transition-state theory on optB88-vdW//r2SCAN+rVV10 run on chlorinated monoclinic HfO2(-111), with 2.3 terminal Cl and 6.9 bridging Cl per nm², tricarbonyl(trimethylenemethane)ruthenium adsorbed, 1.31 nm² cell, gas at 10 Pa (remark: not checked against measurements; includes the strain of a crowded layer) finished: common logarithm of the fraction of sites occupied by the intact molecule at equilibrium at 250 °C, disregarding reactions = -7.8
transition-state theory on r2SCAN+rVV10 run on pristine TiN(100), TiI4 adsorbed on a full inhibitor layer of butanethiol (bound by BuSH → C4H9S* + ½ H2; 5.6 per nm²), 1.78 nm² cell, gas at 10 Pa (remark: not checked against measurements; its electronic state is in doubt; the reference layer relaxed to a lower form; with estimated vibrations) finished: common logarithm of the fraction of sites occupied by the intact molecule at equilibrium at 400 °C, disregarding reactions = -11.1